{"compound": "Ta transport along the Σ11 (113)/[1-10] symmetric tilt grain boundary in face-centred cubic Rh", "method": "r2SCAN meta-GGA", "remark": "this method missed its lab check", "energy of the substitutional Ta above the most stable state of Ta there [eV]": 0.00, "energy of the pair of substitutional Ta and a vacancy on Rh sites above the most stable state of Ta there [eV]": 1.43}
{"compound": "hydroxylated wurtzite ZnO(0001), with 5.6 bridging OH per nm²", "system": "reaction OH* + H2O2 → OOH* + H2O (surface group's replacement), 1.08 nm² cell", "method": "ωB97M-V//r2SCAN+rVV10", "remark": "not checked against measurements; the polar slab has an unscreened field; the product isn't quite the equation's", "reaction energy (from the separated reactants to the separated products) [eV]": -0.58, "reaction energy (from the separated reactants to the adsorbed products, before desorption) [eV]": -1.51, "desorption energy of the gaseous product [eV]": 0.93}
{"compound": "monoclinic zirconium oxide", "system": "Zr-site Ba (BaZr), charge -1, spin 1/2, about C1 symmetry, nucleus: Zr with 7 O at 2.05 to 2.23 Å, 2.19 Å from the atom with the most spin", "method": "r2SCAN on HSE06 geometries", "remark": "this charge is never the stable one", "quadrupole coupling eQVzz/h of ⁹¹Zr [MHz]": 21.9, "net spin on the atom (in its Voronoi cell) [electrons]": -0.007}
{"compound": "model 2 of the amorphous SiO2/amorphous InGaZnO4 heterostructure", "system": "In atom (bonded to 5 O at 2.07 to 2.26 Å and 1 Cl at 2.61 Å; bonded to the added Cl; 1.8 Å into the amorphous InGaZnO4 from the interface) at an O vacancy with added 2 Cl (charge 0; 1.9 Å into the amorphous InGaZnO4 from the interface) in a stack", "method": "HSE06 ΔSCF", "remark": "atoms' shifts narrowly missed their lab check; one small model of the interface; includes a wider rearrangement of the stack", "core-level In 3d binding-energy shift (relative to the mean line inside the amorphous InGaZnO4 without the defect) [eV]": 0.73}
{"compound": "amorphous indium gallium oxide with an atomic In:Ga ratio of 3:1", "system": "O atom (bonded to 4 In; 2.48 Å from the defect) at an O vacancy (charge +2; the missing O was bonded to 4 In; nearest metals In at 2.2 Å, In at 2.4 Å, In at 2.7 Å, In at 2.7 Å and In at 3.3 Å)", "method": "r2SCAN meta-GGA", "remark": "such values missed their lab check; a learned potential made the glass; includes a lasting rearrangement of the glass", "quadrupole coupling C_Q of ¹⁷O [MHz]": 1.57, "field-gradient asymmetry η": 0.65}
{"compound": "the reaction N2O* → NO* + N* on Ir(111) precovered with 2.9 CH2CHCH2 per nm²", "system": "1.03 nm² cell", "method": "r2SCAN+rVV10//rev-vdW-DF2", "remark": "not checked against measurements", "reaction energy (each species adsorbed separately) [eV]": -1.18}
{"compound": "rhombohedral Bi3SbTe6", "space_group": "R-3m, No. 166", "system": "Te-site As (AsTe), site 6c of an ordered alloy, 3 Bi neighbours, ⟨d⟩ = 3.07 Å, most favourable growth regime, elemental-referenced chemical potentials of 0 eV (As) and -0.2 eV (Te)", "method": "r2SCAN+rVV10 with HSE06 band edges + a hydrogenic model with r2SCAN's band mass", "remark": "not checked against measurements", "formation energy with Fermi level at valence band top (charge 0) [eV]": 0.84}
{"compound": "orthorhombic nickel monosilicide (NiSi)", "space_group": "Pnma, No. 62", "system": "interstitial Br diffusion, ground state Br_Si with the Si atom pushed out, slow axis [001]", "method": "r2SCAN + harmonic transition-state theory", "remark": "not checked against measurements; the small cell strains the interstitial, raising its energy; the small cell strains the saddle, raising its energy; one saddle of the network is mostly a move of host atoms, with an assumed prefactor; most of the impurity would be trapped at vacancies, so a measured diffusivity would be lower; reaching this path from the most stable site may cost more", "log10 of the diffusivity in m²/s (100 °C)": -36.9, "log10 of the diffusivity in m²/s (400 °C)": -23.6, "log10 of the diffusivity in m²/s (800 °C)": -17.5, "activation energy of diffusion (Arrhenius slope at 400 °C) [eV]": 2.20, "log10 of the diffusion prefactor D0 in m²/s (400 °C)": -7.2}
{"compound": "a single Au adatom on Ru(0001) under 3% of biaxial tension", "method": "DFT (PBEsol)", "remark": "the same calculation in r2SCAN+rVV10 missed its lab check on metal adatoms", "adsorption energy from the free atom (negative if bound) [eV]": -3.750}
{"compound": "wurtzite aluminum nitride", "system": "Al-site Os (OsAl), charge 0, spin 1/2, about Cs symmetry, nucleus: N with 3 Al at 1.85 to 1.88 Å and 1 Os at 2.04 Å, 2.04 Å from the atom with the most spin, mean of 2 alike", "method": "HSE06 hybrid DFT", "isotropic ¹⁴N hyperfine coupling a [MHz]": 4.19, "axial ¹⁴N hyperfine coupling b (A∥ = a + 2b) [MHz]": 4.30, "quadrupole coupling eQVzz/h of ¹⁴N [MHz]": 1.90, "field-gradient asymmetry η": 0.30, "net spin on the atom (in its Voronoi cell) [electrons]": 0.079, "net s spin on the atom (in its PAW sphere) [electrons]": 0.002}
{"compound": "hydroxylated α-cristobalite SiO2(101) (single silanols, 4.9 OH/nm²)", "system": "band of the O-H stretch of hydrogen-bonded OH bonded to Si (2 modes per cell) at the reacting site before the step Hf-O-H* + TiCl4 → Hf-O-TiCl3* + HCl (earlier: HfCl4 binds at O-H and loses Cl as HCl, then H2O replaces the grafted group's Cl with OH, releasing HCl (three times)), 1.6 nm² per periodic cell", "method": "r2SCAN+rVV10", "remark": "not checked against measurements", "infrared intensity (per cell, field normal to the surface) [km/mol]": 450}
{"compound": "shorted KNbO3-based FeCAP (P4mm phase, (001) orientation) with Ir(001) electrodes", "system": "film of 16 cation planes, NbO2 (bottom) and KO (top) terminations, fcc Ir electrodes coherently strained to the film, sharp interfaces, monodomain, spontaneously switched from P down to P up", "method": "r2SCAN+rVV10", "remark": "not checked against measurements; sensitive to the k-mesh; a band edge is near the Fermi level in r2SCAN+rVV10, so carriers may spill into the film", "out-of-plane electric field in the film (negative if it opposes the polarization) [MV/cm]": -1.0}
{"compound": "amorphous gallium zinc oxide with an atomic Ga:Zn ratio of 1:5", "system": "Zn atom (neighbours O at 1.93, 2.08 and 2.09 Å; H at 1.63 and 2.19 Å; nearest metal Zn at 2.72 Å; 1.63 Å from the defect) at an O vacancy holding two H (charge 0; as two H on metals; the missing O was bonded to 4 Zn; nearest metals Zn at 2.0 Å, Zn at 2.1 Å, Zn at 2.4 Å, Zn at 2.8 Å and Zn at 2.9 Å)", "method": "HSE06 ΔSCF on r2SCAN geometries", "remark": "not checked against measurements; a learned potential made the glass; includes a lasting rearrangement of the glass", "core-level Zn 2p binding-energy shift (relative to its element's mean in the defect-free film) [eV]": 0.63}
{"compound": "zero-bias MIM junction of FE Hf0.5Zr0.5O2(001) (Pca2_1) with W(110) on both sides", "system": "bcc W strained to fit an ordered-alloy film of 8 cation layers, sharp interfaces, single domain, P defined relative to cubic fluorite, top-electrode interface with 100% Sc substitution in the outermost cation layer and 1/2 O removed per substituent, poled toward the top electrode", "method": "r2SCAN+rVV10", "remark": "not checked against measurements; the film became distorted at an interface", "out-of-plane electric field in the film (negative if it opposes the polarization) [MV/cm]": -3.5}
{"compound": "B3 aluminium phosphide", "system": "P-site Sn (SnP), defect charge +1, spin moment 2 μ_B, concentration 1·10²⁰ cm⁻³, RTA solution at T = 300 K, neglecting scattering by free electrons and holes", "method": "r2SCAN + T-matrix and Boltzmann transport", "remark": "this method missed its lab check on dopants that give free carriers; the defect's scattering is probably a little low; leaves out scattering by the defect's spin or reorientation; rough, as its electronic state depends on the k-points", "phonon frequency (below which 50% of the heat is carried) [THz]": 4.1, "phonon mean free path (below which 50% of the heat is carried) [nm]": 46}
{"compound": "intermediate in the insertion reaction TiCl4 + SiHCl → Ti(SiHCl2)Cl3 in the gas phase", "system": "singlet state, off-pathway, with both old and new bonds present", "method": "ωB97X-D3(BJ)", "Ti-Cl distance (bond that the reaction breaks) [Å]": 2.55, "Ti-Cl Mayer bond order (bond that the reaction breaks)": 0.47, "Ti-Si distance (bond that the reaction forms) [Å]": 2.83, "Ti-Si Mayer bond order (bond that the reaction forms)": 0.33, "Si-Cl distance (bond that the reaction forms) [Å]": 2.20, "Si-Cl Mayer bond order (bond that the reaction forms)": 0.85}
{"compound": "amorphous InGaZnO4 quenched at 3 K/ps", "system": "Ga atom (with a share of the trapped electrons; neighbours O at 1.86, 1.87 and 1.91 Å; nearest metal In at 2.64 Å; 2.58 Å from the defect) at an O vacancy holding one H (charge -1; as H on metal; the missing O was bonded to 1 In, 1 Ga and 1 Zn; nearest metals Zn at 1.7 Å, In at 2.0 Å, Ga at 2.6 Å, Ga at 3.4 Å and Ga at 3.6 Å)", "method": "LAK ΔSCF on r2SCAN geometries", "remark": "not checked against measurements; a learned potential made the glass; metals trap two of the electrons, and in HSE06 such forms are almost never as stable as charge +1; without the cell's charged background, about 0.2 eV higher per unit of positive charge", "core-level Ga 2p binding-energy shift (relative to its element's mean in the defect-free film) [eV]": -0.43}
{"compound": "clean C54 TiSi2(001) surface", "system": "Cl atom (in Cl3W; bonded to W) of reacted WCl6 (split into Cl3W (on Si and Ti) and 3 × Cl (on Ti)), θ = 0.64 nm⁻²", "method": "r2SCAN ΔSCF on r2SCAN+rVV10 geometries", "remark": "not checked against measurements; the thin slab distorts; the surface is metastable, as it has a lower form; other products may be lower; a charge-transfer final state, so the main line may lie higher", "core-level Cl 2p3/2 binding-energy shift (relative to Cl bonded to W in gaseous WCl6, after adding the adsorbate-free surface's work function) [eV]": -4.18, "final-state (screening) part of the Cl 2p3/2 shift (relative to Cl bonded to W in gaseous WCl6, after adding the adsorbate-free surface's work function) [eV]": -1.72}
{"compound": "bixbyite In2O3", "space_group": "Ia-3", "system": "N on O's site next to a vacancy of In, charge +1, spin 1/2, on the In site with 6 O at a mean 2.19 Å, about C1 symmetry, nucleus: In with 6 O at 2.15 to 2.33 Å, 3.49 Å from the atom with the most spin", "method": "DD-PBE0 on HSE06 geometries", "remark": "this charge is never the stable one; the isotropic part lacks core polarization", "isotropic ¹¹⁵In hyperfine coupling a [MHz]": 19.3, "axial ¹¹⁵In hyperfine coupling b (A∥ = a + 2b) [MHz]": 1.93}
{"compound": "H-precovered (19.2 nm⁻²), Al-terminated θ-CuAl2(001) with adsorbed HCl", "system": "slab cell with a surface area of 1.46 nm²", "method": "r2SCAN+rVV10//rev-vdW-DF2", "remark": "the same calculation in rev-vdW-DF2 missed its lab check on clean surfaces; an adsorbed state may be short-lived", "change in adsorption energy from the clean surface (positive if weaker) [eV]": 0.08}
{"compound": "Ti", "space_group": "P63/mmc", "system": "free-standing 0.23 nm thick (0001) film, 1 atomic layer", "method": "r2SCAN meta-GGA", "remark": "this method missed its lab check on elements' work functions; magnetic here, unlike the bulk, perhaps spuriously", "work function [eV]": 4.10}
{"compound": "amorphous In-Ga-Zn oxide (In:Ga:Zn = 3:2:1)", "system": "In atom (bonded to 6 O; to 5 O without the defect; 2.52 Å from the defect) at interstitial H (charge +1; as a hydroxyl; nearest metals In at 2.5 Å, Zn at 2.5 Å, Zn at 2.8 Å, In at 2.9 Å and In at 3.0 Å)", "method": "r2SCAN meta-GGA", "remark": "not checked against measurements; a learned potential made the glass; without the cell's charged background, about 0.2 eV higher per unit of positive charge; with the core hole its sign may differ", "initial-state In 1s binding-energy shift (relative to its element's mean in the defect-free film) [eV]": 0.58, "initial-state In 1s binding-energy shift (relative to the same atom without the defect) [eV]": -0.01}
{"compound": "reaction Mo((CH3)3CN)2(N(CH3)2)2* → Mo((CH3)3CN)2(CH3NCH2)(N(CH3)2)* + H* on Si-terminated tetragonal MoSi2(112) precovered with 3.6 I per nm²", "system": "slab cell with a surface area of 1.65 nm²", "method": "harmonic transition-state theory on optB88-vdW//rev-vdW-DF2", "remark": "the same calculation in rev-vdW-DF2 missed its lab check on clean surfaces' barriers; may be too fast, as any rise to the separated fragments isn't counted", "log10 of the forward rate constant in s⁻¹ (200 °C)": -3.5, "log10 of the forward rate constant in s⁻¹ (300 °C)": -0.6, "log10 of the forward rate constant in s⁻¹ (400 °C)": 1.5}
{"compound": "MoBr4 adsorbed on Mo(110) already carrying 14.3 Al adatoms per square nanometre", "system": "slab cell with a surface area of 1.12 nm²", "method": "r2SCAN+rVV10//rev-vdW-DF2", "remark": "the same calculation in rev-vdW-DF2 missed its lab check on clean surfaces; it may split as it lands; an adsorbed state may be short-lived; the clean surface was searched harder than the layer", "change in adsorption energy from the clean surface (positive if weaker) [eV]": 2.72}